Computed values

DFT (r2SCAN) predicts that orthorhombic FeS2 has a net spin moment of 0.00 μB/atom.
DFT (r2SCAN) gives Al7 Cu3 Ni1 (Cm) a net spin moment of 0.00 μB/atom.